First-principles data

Formula; Case; experiment; Functional; IP [eV]
wurtzite LiI(10-10) surface; 15.8 Å film; LiI (Fm-3m): ionisation energy = 7.3 eV (photoemission threshold); PBE+D2; 6.6